Formula	Space group	Method	Result
Na2Eu2Ti3O10	I4/mmm	DFT-r2SCAN	nearest neighbours (Ti–O) 1.74 Å; nearest neighbours (Na–O) 2.27 Å; nearest neighbours (Eu–O) 2.49 Å
Hf2Sb	I4/mmm	DFT-r2SCAN	largest spin moment within a sphere 0.16 μB
MnCoIrGa	F-43m	DFT-r2SCAN	colour CIELAB (L*) 77; colour CIELAB (a*) -2; colour CIELAB (b*) 1; colour CIELAB (C*) 2
Cs2CaPuO6	Fm-3m	DFT-r2SCAN	electron density of states mass 45 m_e; effective density of conduction states at 300 K 7.5e+21 per cm³; distance to the next conduction band 1.01 eV; hole mass 10 m_e; hole density of states mass 38 m_e; effective density of valence states at 300 K 5.8e+21 per cm³
tribromofluoromethane	Pnma	DFT-HSE06	calculated least direct gap 4.64 eV; calculated band gap with spin-orbit coupling 4.61 eV
CsTiF4	P4/nmm	r2SCAN+U	mean spins with what they induce (Ti) 1 μB
Ca2IrZn3	P63/mmc	DFT-r2SCAN	states at Fermi level with spin-orbit coupling 0.57 per eV per atom; cohesive energy with spin-orbit coupling 2.93 eV/atom
WCrMnGa	F-43m	DFT-r2SCAN	sizes of spin moments (with spin-orbit coupling, W) 0.54 μB; sizes of spin moments (with spin-orbit coupling, Cr) 1.51 μB; sizes of spin moments (with spin-orbit coupling, Mn) 1.19 μB; net spin moment (with spin-orbit coupling) 2.01 μB per formula unit
Ba2WS5	I4mm	DFT-HSE06	calculated band gap 1.20 eV
Nb5GaSb2	I4/mcm	DFT-r2SCAN	width of hyperbolic range 0.00 eV; mean interband ε2 from 800 to 2500 nm 42
CoIr2Ga3	P4/mmm	DFT-r2SCAN	permittivity at 633 nm (ε1) -0.82; permittivity at 633 nm (ε2) 18
La6Pt2AsSe3	C2/m	r2SCAN+rVV10	resistivity times mean free path along worst axis 65.6 ×10⁻¹⁶ Ω m²